DFT results

| Compound | Symmetry | Functional | Formation enthalpy [eV atom⁻¹] | measured |
|---|---|---|---|---|
| high-temperature barium germanate | - | DFT (PBE) | -2.27 | - |
| Al4Sc4YGd | P-4n2, No. 118 | r2SCAN meta-GGA | -0.38 | - |
| MnZrP | Pnma, No. 62 | r2SCAN meta-GGA | -1.10 | - |
| Hf4Cs2O9 | C2/m, No. 12 | r2SCANh | -3.33 | - |
| Os3Ru4Nb9 | Pm-3m, No. 221 | DFT (PBE) | -0.19 | - |
| Li10N3Br | P-6m2 | r2SCAN meta-GGA | -0.64 | - |
| Ta2NiEuBa2O9 | P-3m1, No. 164 | r2SCAN+U | -3.12 | - |
| Y(OH)Se·H2O | Pma2, No. 28 | r2SCAN+rVV10 | -1.69 | - |
| BiHgK | P4/nmm, No. 129 | r2SCAN+rVV10 | -0.32 | - |
| Sn2LuTlS4 | Cmmm, No. 65 | r2SCAN+rVV10 | -1.04 | - |
| Cs2NaBiBr6 | Fm-3m | r2SCAN+rVV10 | -1.56 | - |
| Ta2IrB3 | Cmcm | DFT (PBE) | -0.64 | - |
| BeMnSiO4 | I-4 | r2SCAN+U | -2.75 | - |
| TlBe2BO3F2 | R32, No. 155 | r2SCAN meta-GGA | -2.78 | - |
| Ta6Si3B | P63/mcm, No. 193 | r2SCAN meta-GGA | -0.23 | - |
| Tl2SeCl6 | Fm-3m, No. 225 | r2SCAN+rVV10 | -0.89 | - |
| WCoOF6 | Cmc21, No. 36 | DFT (PBE) | -2.27 | - |
| manganese orthosilicate | I-42m, No. 121 | r2SCAN meta-GGA | -2.40 | Mn2SiO4 (Pnma): formation enthalpy -1730.5 kJ/mol, or -2.5622 eV/atom (298 K) |
| Mo3CsO8 | P-3m1, No. 164 | r2SCAN meta-GGA | -2.15 | - |
| Ni2MgO4 | Imma, No. 74 | r2SCAN+U | -1.60 | - |
| Hf2CdSrO6 | Pmn21, No. 31 | r2SCAN meta-GGA | -3.19 | - |
| Cs2LiLuF6 | Fm-3m | DFT (PBE) | -3.29 | - |
| SrCuSeF | P4/nmm | r2SCANh | -2.32 | - |
| Ca3Th3Sb2Se6 | R3 | r2SCAN+rVV10 | -1.81 | - |